Calculated properties

H-adsorbed InP(110) (θ = 10.9 H/nm², initially adsorbate-free surface), surface unit cell of 1.47 nm²; r2SCAN+rVV10 (remark: a rebuilt layer, which a real surface needn't reach); mean Bader charge before modification of surface In bonded to 1 H of the added atoms 0.87 e; mean QTAIM (Bader) atomic charge of surface In in the modified surface, 1 added H attached 1.01 e; initial mean bond distance to back-bonded P neighbors, intact bonds, for surface In that takes up 1 added H 2.512 Å; mean bond distance from surface In carrying 1 added H to its back-bonded P neighbours, intact bonds, after modification 2.572 Å
otherwise bare amorphous HfO₂ slab carrying 5.0 adsorbed HBr per nm², surface unit cell of 1.20 nm²; r2SCAN+rVV10 (remark: a rebuilt layer, which a real surface needn't reach; one patch of a glass that a learned potential made); mean Bader charge before modification of surface O bonded to 1 H of the added atoms -1.31 e; mean QTAIM (Bader) atomic charge of surface O in the modified surface, 1 added H attached -1.32 e; initial mean bond distance to back-bonded Hf neighbors, intact bonds, for surface O that takes up 1 added H 2.061 Å; mean bond distance from surface O carrying 1 added H to its back-bonded Hf neighbours, intact bonds, after modification 2.188 Å
β-Si₃N₄(0001) slab functionalized with F (6.0 nm⁻²) and NH (6.0 nm⁻²), with HF subsequently adsorbed at 5.3 nm⁻², surface unit cell of 1.50 nm²; r2SCAN+rVV10 (remark: a rebuilt layer, which a real surface needn't reach); mean Bader charge before modification of surface Si bonded to 1 F of the added atoms 3.22 e; mean QTAIM (Bader) atomic charge of surface Si in the modified surface, 1 added F attached 3.26 e; initial mean bond distance to back-bonded N neighbors, intact bonds, for surface Si that takes up 1 added F 1.737 Å; mean bond distance from surface Si carrying 1 added F to its back-bonded N neighbours, intact bonds, after modification 1.718 Å
(10-10) surface of wurtzite ZnO with 0.7 HCl per nm² adsorbed on the bare surface, surface unit cell of 1.34 nm²; r2SCAN+rVV10; mean Bader charge before modification of surface Zn bonded to 1 Cl of the added atoms 1.24 e; mean QTAIM (Bader) atomic charge of surface Zn in the modified surface, 1 added Cl attached 1.28 e; initial mean bond distance to back-bonded O neighbors, intact bonds, for surface Zn that takes up 1 added Cl 1.888 Å; mean bond distance from surface Zn carrying 1 added Cl to its back-bonded O neighbours, intact bonds, after modification 1.970 Å